O/Rh(111) penetration TS, weakest-bound atom of a 10.6 atoms/nm² O adlayer (6 per supercell), between its preferred adsorption site and its preferred subsurface site in the top 2.15 Å, others still adsorbed
functional: rev-vdW-DF2
remark: the saddle leads to a state with a displaced host atom
largest atomic displacement in the host lattice caused by all the cell's oxygen atoms together: 1.77 Å
substrate distortion energy E_dist per cell from all oxygen atoms combined: 3.31 eV

adatom of fluorine on the (111)-oriented platinum surface, F coverage 10.6 atoms/nm² (5 per cell), most weakly bound adatom at its most stable site, the rest staying adsorbed
functional: rev-vdW-DF2
largest atomic displacement in the host lattice caused by all the cell's fluorine atoms together: 0.09 Å
substrate distortion energy E_dist per cell from all fluorine atoms combined: 0.20 eV

N at a subsurface interstitial site of Mo(110), N areal density 1.8 nm⁻², energetically preferred site in the top 2.15 Å of the solid
functional: rev-vdW-DF2
maximum host-atom displacement: 0.70 Å
strain energy in the host matrix: 1.35 eV

subsurface O interstitial in CoAl(110) (Al/Co termination), oxygen overlayer of 10.3 atoms/nm² (7 per cell), most loosely bound atom at its most stable interstitial site 2.15–4.3 Å deep, others left adsorbed
functional: rev-vdW-DF2
remark: magnetic, but relaxed without spin
largest atomic displacement in the host lattice caused by all the cell's oxygen atoms together: 1.06 Å
substrate distortion energy E_dist per cell from all oxygen atoms combined: 4.32 eV

subsurface interstitial N under the Si-terminated tetragonal WSi2(112) surface, 1.2 N atoms/nm², most stable site up to 2.15 Å deep
functional: rev-vdW-DF2
maximum host-atom displacement: 1.14 Å
strain energy in the host matrix: 1.78 eV

H_ad on NiAl(110) (mixed Al/Ni termination), H coverage 10.0 atoms/nm² (7 per cell), most weakly bound adatom at its most stable site, the rest staying adsorbed
functional: rev-vdW-DF2
largest atomic displacement in the host lattice caused by all the cell's hydrogen atoms together: 0.41 Å
substrate distortion energy E_dist per cell from all hydrogen atoms combined: 0.82 eV

the transition state for diffusion of B into the Al/Sc-terminated Al3Sc(111) surface, 1.1 B atoms/nm², between its most stable site up to 2.15 Å deep and that 2.15 to 4.3 Å deep
functional: rev-vdW-DF2
maximum host-atom displacement: 0.53 Å
strain energy in the host matrix: 1.06 eV

F/Al(111) penetration TS, F areal density 2.0 nm⁻², path endpoints: lowest-energy sites on the surface and up to 2.15 Å below it
functional: rev-vdW-DF2
maximum host-atom displacement: 0.33 Å
strain energy in the host matrix: 0.65 eV

transition state for B diffusion into Si-terminated TaSi2(10-12), B areal density 1.0 nm⁻², path endpoints: lowest-energy sites on the surface and up to 2.15 Å below it
functional: rev-vdW-DF2
maximum host-atom displacement: 0.76 Å
strain energy in the host matrix: 0.59 eV

the transition state for diffusion of H into the Si-terminated tetragonal MoSi2(112) surface, 1.2 H atoms/nm², between its most stable site on the surface and that up to 2.15 Å deep
functional: rev-vdW-DF2
maximum host-atom displacement: 0.39 Å
strain energy in the host matrix: 0.58 eV

atomic F on the Si-terminated C54-TiSi2(111) surface, axes a < b < c, 1.5 F atoms/nm², most stable site
functional: rev-vdW-DF2
remark: the clean surface is partly reconstructed
maximum host-atom displacement: 0.30 Å
strain energy in the host matrix: 0.16 eV

C/Ru(0001) penetration TS, C areal density 1.7 nm⁻², path endpoints: lowest-energy sites on the surface and up to 2.15 Å below it
functional: rev-vdW-DF2
maximum host-atom displacement: 0.32 Å
strain energy in the host matrix: 1.34 eV

H/Cu(110) penetration TS, H areal density 1.8 nm⁻², path endpoints: lowest-energy sites on the surface and up to 2.15 Å below it
functional: rev-vdW-DF2
maximum host-atom displacement: 0.19 Å
strain energy in the host matrix: 0.22 eV

interstitial O in the subsurface of Si-terminated NbSi2(10-12), O areal density 1.0 nm⁻², energetically preferred site in the top 2.15 Å of the solid
functional: rev-vdW-DF2
maximum host-atom displacement: 1.13 Å
strain energy in the host matrix: 1.47 eV

atomic P on the Al-terminated θ-CuAl2(001) surface, 1.4 P/nm², most stable site
functional: rev-vdW-DF2
maximum host-atom displacement: 0.57 Å
strain energy in the host matrix: 0.29 eV

transition state for diffusion of P into the Ni-terminated δ-Ni2Si(100) surface, axes b < a < c, 1.9 P atoms/nm², between its most stable site on the surface and that up to 2.15 Å deep
functional: rev-vdW-DF2
remark: the saddle leads to a state with a displaced host atom
maximum host-atom displacement: 1.78 Å
strain energy in the host matrix: 2.20 eV